Compound & Symmetry & Method & Remark & top zone-centre optical mode [cm^-1] \\
\hline
tetragonal Cu$_{2}$MnGaS$_{4}$ & I$\bar{4}$2m, no. 121 & DFT (r2SCAN) & without LO-TO splitting & 350 \\